Calculated properties

compound & case & method & remark & absolute IR intensity A per cell (E-field perpendicular to the surface) [km/mol] \\
\hline
(101)-oriented alpha-cristobalite SiO$_2$ with 4.9 Q3 Si-OH surface sites per nm² & band of the Mo-O stretch of O bonded to Mo and Si (mixed with the Si-O stretch of O bonded to Mo and Si; bend of OH bonded to Si; one mode per cell) at the reacting site before the step O-MoCl4* + BEt3 → O-MoEtCl3* + BEt2Cl (earlier: MoCl5 binds at O-H and loses Cl as HCl), cell area 1.6 nm² & rev-vdW-DF2 & not checked against measurements & 530 \\
bare Mo(110) surface & band of the scissor of NH2 bonded to Mo and N (one mode per cell) at the reacting site after the step N2H4 → NHNH2* + H* (N2H4 dissociates at a bond to H), cell area 1.1 nm² & GGA-PBEsol & not checked against measurements; the product may have lower forms & 22 \\
β-phase Si$_3$N$_4$ (0001) surface with areal densities of 6.0 NH$_2$/nm² and 6.0 NH/nm² & band of the wag of NH2 bonded to Mo and Si (mixed with the twist of NH2 bonded to Mo and Si; one mode per cell) at the reacting site after the step Mo(CO)6 → Mo(CO)5* + CO, cell area 1.5 nm² & r²SCAN+rVV10 & not checked against measurements; the product may have lower forms & 53 \\
clean 2×1-reconstructed Si(001) surface & band of the Ge-H stretch of GeH bonded to Ge and two Si (one mode per cell) at the reacting site after the step SiHCl3(g) → SiCl3* + H* (at the two atoms of one dimer (bare Ge and bare Ge)), cell area 2.4 nm² & rev-vdW-DF2 & not checked against measurements; the product may have lower forms & 14 \\
(2×2)-O/Ru(0001), 0.25 ML in hcp hollow sites & band of the rock of CH3 bonded to C (mixed with the twist of CH2 bonded to C and Zn; the highest in wavenumber of 4 such; one mode per cell) at the reacting site after the step ZnEt2 → ZnEt* + Et*, cell area 1.0 nm² & GGA-PBEsol & not checked against measurements; the product may have lower forms & 0.0 \\
hydroxylated monoclinic HfO$_2$($\bar{1}$11) slab carrying 2.3 bridging and 2.3 terminal OH groups per square nanometer & band of the bend of OH bonded to Hf (one mode per cell) at the reacting site before the step O-H* + TaCl5 → O-TaCl4* + HCl, cell area 1.3 nm² & r²SCAN+rVV10 & not checked against measurements & 23 \\
amorphous InGaZnO$_4$ surface with 6.9 OH groups per nm² & band of the rock of CH3 bonded to Si (the 3rd highest in wavenumber of 3 such; one mode per cell) at the reacting site after the step O-H* + SiMe3(NMe2) → O-SiMe3* + HNMe2, cell area 1.2 nm² & rev-vdW-DF2 & not checked against measurements; one small patch, and a learned potential made the glass; the product may have lower forms & 0.0 \\